DFT results

At the r2SCAN meta-GGA level, substitutional Mo on the Ru site in amorphous Ru50Ti50 (sample mean, one value per site) (remark: a learned potential made the glass) shows a Bader charge of Mo of -0.45 e, a Bader volume of Mo of 18.7 Å³, a magnetic moment of Mo of 0.0 μB and a distance from Mo to its nearest atom of 2.54 Å.
At the LAK on r2SCAN geometries level, an In atom (bonded to 5 O; 3.36 Å from the defect) at an O vacancy (charge 0; the missing O was bonded to 1 In and 2 Ga; nearest metals Ga at 1.3 Å, Ga at 1.6 Å, In at 2.2 Å, In at 3.4 Å and Ga at 3.4 Å) in amorphous phase of In-Ga-Zn-O with 1:4:1 cation stoichiometry (remark: such values missed their lab check, which had only other elements; a learned potential made the glass) shows a quadrupole coupling C_Q of ¹¹⁵In of 232 MHz.
At the r2SCAN+rVV10//rev-vdW-DF2 level, the reaction Ru(dmbd)(CO)3* + O* → Ru(CH3C(CH)C(CH2)CH3)(CO)3* + OH* on Ru(0001) precovered with 7.5 O per nm² (1.59 nm² cell, dmbd: 2,3-dimethylbutadiene) (remark: the same calculation in rev-vdW-DF2 missed its lab check on clean surfaces' barriers; the clean surface's cell may differ in width) shows an energy of the transition state less that on the clean surface, both relative to the gas of 1.56 eV.
According to PBE0-D3(BJ)//ωB97X-D3(BJ), gaseous CF3OH (name: trifluoromethanol) has a vertical ionization energy of 13.52 eV and an adiabatic ionization energy of 12.72 eV.
At the ωB97X-D3(BJ) level, gaseous TaOCl⁺ (doublet, cation of: chlorooxotantalum) shows a Hirshfeld charge on the Ta atom of 1.19 e, a Hirshfeld charge on the O atom of -0.24 e, a Hirshfeld charge on the Cl atom of 0.05 e, a Hirshfeld spin population on the Ta atom of 1.01, a Hirshfeld spin population on the O atom of -0.02 and a Hirshfeld spin population on the Cl atom of 0.01.
According to transition-state theory on HSE06-D3(BJ)//r2SCAN+rVV10, H2 adsorbed on amorphous Al2O3 with 7.2 OH per nm², carrying the product of O-H* + Ru(PhEt)(Et-chd) → O-Ru(PhEt)(Et-chd·H)* (1.11 nm² cell) (remark: not checked against measurements; one patch of a glass that a learned potential made; the slab has a lower form) has a Arrhenius activation energy of molecular desorption (250 °C) of 0.04 eV, a log10 of the rate constant of molecular desorption in s⁻¹ (150 °C) of 12.3, a log10 of the rate constant of molecular desorption in s⁻¹ (250 °C) of 12.4, a log10 of the rate constant of molecular desorption in s⁻¹ (350 °C) of 12.5 and a log10 of the rate constant of molecular desorption in s⁻¹ (450 °C) of 12.5.
According to one-shot HSE06 on r2SCAN+rVV10 orbitals and geometries, a vacuum-separated ZrO2 (101) slab containing 6 cation planes and constructed from the tetragonal structure (space group P42/nmc) (indexed on a 3.6 × 3.6 × 5.2 Å cell, 1×2 cell, bare, doped with 2 Y for Zr and 1 O vacancy per 91 Å² cell, dopants in the outermost cation layer) (remark: the same calculation in r2SCAN+rVV10 missed its lab check) has a segregation energy from the film's middle (negative if favorable) of -0.849 eV per Y.
At the harmonic transition-state theory on r2SCAN+rVV10//rev-vdW-DF2 level, the splitting of Ti(C2H4)Cl3* into TiCl3* and C2H4* on the Al3Ti(110) surface with aluminum as the outermost layer (remark: the same calculation in rev-vdW-DF2 missed its lab check on barriers) shows a log10 of the forward rate constant in s⁻¹ (200 °C) of 6.0, a log10 of the forward rate constant in s⁻¹ (300 °C) of 7.3 and a log10 of the forward rate constant in s⁻¹ (400 °C) of 8.2.
According to RPBE at r2SCAN's lattice, a pair made of a silicon vacancy defect and a fluorine-on-oxygen substitution (Vac_Si–F_O) in Si2N2O (Cmc21) (charge -3, C1 symmetry, atom: the defect's F, with 1 Si as neighbours) has a single-atom (Einstein) wavenumber (stiffest axis, with all other atoms held) of 696 cm-1.
According to PBEsol on HSE06 geometries, a substitutional magnesium atom (Mg_C) in C (Fd-3m) (charge +1, spin 3/2, about Td symmetry, nucleus: C with 3 C at 1.49 Å and 1 Mg at 1.87 Å, with the most spin, mean of 4 alike) has an isotropic ¹³C hyperfine coupling a of 11.4 MHz, an axial ¹³C hyperfine coupling b (A∥ = a + 2b) of 15.8 MHz and a net spin on the atom (in its Voronoi cell) of 0.385 electrons.
According to CCSD(T)//PBE0-D3(BJ), the gas-phase reaction RuCp(dmpd) + H2 → Ru(dmpd)H + CpH (dmpd: 2,4-dimethylpentadienyl) (remark: not checked against measurements; the saddle lies below the separated products; oxidative addition wasn't searched) has an activation enthalpy at 298 K (one step, from separated reactants) of 188.9 kJ/mol.
At the HSE06 + a hydrogenic model with r2SCAN's band mass level, Cl on O's site in wurtzite ZnO (P63mc) (remark: the host's gap may be too narrow; this method missed its lab check) shows a transition level above valence band (+1/0) of 2.51 eV and a transition level below conduction band (+1/0) of 0.03 eV.